Calculated properties

Hf-doped wurtzite AlN with Hf on 6.25% of cation sites and charge-compensating vacancies on 2.08% of cation sites, biaxially strained (-2%) (0001) film, single Al44Hf3N48 SQS, coherent polarization reversal through the layered hexagonal phase by DFT (LDA) (remark: the same calculation in r2SCAN+rVV10 missed its lab check; real films switch at far lower fields) -> forward intrinsic coercive field (maximum-slope estimate from the switching path) 37.6 MV/cm, backward intrinsic coercive field (maximum-slope estimate from the switching path) 37.6 MV/cm
a-InGaZnO4 (cooling rate 3 K/ps), O atom (bonded to 2 In and 1 Ga; 3.28 Å from the defect) at interstitial H (charge -1; as a hydroxyl; nearest metals Ga at 2.3 Å, Zn at 2.4 Å, Zn at 2.5 Å, Zn at 2.6 Å and In at 2.6 Å) by DFT (r2SCAN) (remark: such values missed their lab check; a learned potential made the glass; it may ionize in a larger cell; metals trap two of the electrons, and in HSE06 such forms are almost never as stable as charge +1) -> nuclear quadrupole coupling constant C_Q of ¹⁷O 2.92 MHz, asymmetry ηQ of the quadrupole coupling tensor 0.63
clean monoclinic HfO2 (-111) surface, reaction GaMe3 → GaMe2* + Me* (dissociative adsorption), computational cell spanning 1.31 nm^2 by r2SCAN+rVV10 -> ΔZPE_ads (pre-reaction state) 0.01 eV, ZPE contribution to the product energy relative to the separated reactants -0.01 eV
Mg diffusion within the Σ5 symmetric tilt grain boundary with (310) boundary plane and [001] tilt axis in fcc Rh by DFT (r2SCAN) (remark: this method missed its lab check) -> E_seg relative to the most stable bulk Rh site (negative = bound) -0.48 eV
a free-standing (001) film of 6 cation layers cut from polar orthorhombic (Pca21) Hf0.5Zr0.5O2, polar axis c, Hf and Zr in alternate planes, 1×2 cell, with 2 × (OH⁻ added on the positive face and H⁺ added on the negative face), doped with 1 Mg for Hf and 1 O vacancy per 53 Å² cell, dopants in the outermost cation layer at the polarization's positive face by one-shot HSE06 on r2SCAN+rVV10 orbitals and geometries (remark: the same calculation in r2SCAN+rVV10 missed its lab check; the doped film is only metastable with the dopants in the middle; includes a rearrangement of a face with the dopants in the middle) -> dopant segregation energy referenced to the mid-film site, negative when segregation is favored -0.514 eV per Mg
dissociation of adsorbed CH3N(CH2)CH2CH2N into CH2N(CH2)CH2CH2N* and H* on Al-terminated Ni2Al3(10-11) by optB88-vdW//rev-vdW-DF2 (remark: the same calculation in rev-vdW-DF2 missed its lab check) -> intrinsic activation energy of the surface step, from the adsorbed reactant 1.70 eV
W on Hf's site near the interface of amorphous HfO2 on monolayer WS2, 2.3 Å into the amorphous HfO2 from interface 1, at a site bonded to 6 O by HSE06+D3(BJ) (remark: one site in one model; shallow levels aren't counted) -> most stable charge state from VBM to CBM of ML WS2 2 e
bare β-Ga2O3(010), C atom (in C4F5; bonded to F and 2 C, and to Ga of the surface) of reacted hexafluorobutadiene (split into F (on Ga) and C4F5 (on Ga and O)), coverage 0.73 per nm² by HSE06 ΔSCF on r2SCAN+rVV10 geometries (remark: its lab check passed, but had no case like this; the surface is metastable, as it has a lower form; other products may be lower) -> C 1s core-level binding energy (CLBE, from the surface's pre-adsorption vacuum level, aligned to one measured peak) 292.66 eV
HfO2 (polar orthorhombic Pca2₁) doped with Lu on 6.25% of the cation sublattice and charge-balanced by vacancies on 1.56% of O sites, (001)-oriented film at -2% epitaxial strain, biaxial, one Hf30Lu2O63 special quasirandom structure, uniform switching through the t-phase by DFT-PBEsol (remark: not checked against measurements) -> polarisation switching barrier 59.5 meV per formula unit, ΔE between final and initial polarization states, E_final − E_initial, with dopants kept on their original sites 12.4 meV per formula unit, spontaneous polarization Ps (half the switched charge along c) 55.5 μC/cm2
bimolecular gas-phase exchange GeH3Cl + BH3 → GeH4 + BH2Cl by r2SCAN-D4//ωB97X-D3(BJ) (remark: not checked against measurements) -> activation enthalpy at 298 K relative to the separated reactants on the singlet surface 25.9 kJ/mol
polar orthorhombic (Pca21) Hf0.5Zr0.5O2 with Al on 3.12% of the cation sites and H on 1.56% of the anion sites, stress-free, one quasi-random Zr16Hf15AlO63H cell by DFT (LDA) (remark: not checked against measurements) -> mean electronic dielectric constant 5.31
amorphous Si44O66 (SiOₓ, x = 1.5), reaction Si-Si + HCl → Si-Cl + H-Si of one molecule with one Si-Si bond, one typical site, d(Si–Si) = 2.31 Å, attacked Si bound to 1 O + 3 Si, leaving Si to 3 O + 1 Si, ∠(attacked–leaving–neighbor) = 105°, 111°, 116° by r2SCAN on r2SCAN+rVV10 geometries (remark: barely checked against measurements; the glass is a bond-switching model; other bonds change too; probably about 0.2 eV too low, to judge by coupled cluster on molecules) -> E(TS) − E(free molecule) − E(empty glass) 1.76 eV, reaction barrier measured from the molecule's most stable state beside the bond 1.81 eV
α-AlF3(01-12) carrying one AlF3 adspecies, reaction Al(acnac)* + 2 F* → AlF2(acnac)(g) (acnac = 4-iminopent-2-en-2-olate) at the added Al atom (originally bonded to 5 F), in-plane supercell area: 1.92 nm2 by ωB97M-V//r2SCAN+rVV10 (remark: not checked against measurements; a state may be metastable) -> E_des of the etch product 2.88 eV
nonpolar layered hexagonal Al0.67Sc0.33N with its layers held flat and zinc substituting for 2.08% of the cations and oxygen for 2.08% of the anions, σ = 0, single SQS configuration, Al31Sc16ZnN47O by r2SCAN+rVV10 (remark: not checked against measurements) -> ΔE relative to wurtzite 74.1 meV per formula unit
Sn at the coincidence interface of Cu(111) with two sheets of 2H-MoS2, 1 solute per 1.04 nm², 19:12 surface unit cell match, twist angle 6.6°, MoS2 strain -0.2% and -0.2% by rev-vdW-DF2 (remark: the same calculation in r2SCAN missed its lab check; an idealized interface, with no sites tried inside the MoS2) -> Rice-Wang ΔW_sep per solute, solute retained on the cleaved Cu surface (< 0 embrittling) -1.31 eV
the reaction ScCp3(g) + 3/2 [AlCl3]2(g) + 6 H2(g) → Al3Sc(s) + 3 CpH(g) + 9 HCl(g) by ωB97M-V with measured sublimation enthalpies and rev-vdW-DF2's formation energy of the solid (remark: this method missed its lab check) -> ΔHr at 298 K 12.92 eV